Computed values

Calculations on BiLa₆AsO₁₂ [R3̄, #148] with PBEsol+D3 (remark: doubtful: it includes the strain energy of another functional's geometry) yield an enthalpy of mixing ΔH_mix from the R3̄ end members La₃BiO₆ and La₃AsO₆ of -17.96 meV per atom.